a free-standing (101) film of 6 cation layers cut from tetragonal (P42/nmc) ZrO2, indexed on a 3.6 × 3.6 × 5.2 Å cell, bare, doped with 1 Sr for Zr and 1 O vacancy per 45 Å² cell, dopants in the outermost cation layer / LDA on r2SCAN+rVV10 geometries (remark: the same calculation in r2SCAN+rVV10 missed its lab check; the doped film is only metastable with the dopants in the middle) / segregation energy from the film's middle (negative if favorable) -1.993 eV per Sr
a free-standing (-111) film of 6 cation layers cut from monoclinic (P21/c) Hf0.5Zr0.5O2, Hf and Zr in alternate planes, bare, doped with 1 Sr for Hf and 1 O vacancy per 44 Å² cell, dopants in the outermost cation layer / one-shot HSE06 on r2SCAN+rVV10 orbitals and geometries (remark: the same calculation in r2SCAN+rVV10 missed its lab check) / segregation energy from the film's middle (negative if favorable) -2.491 eV per Sr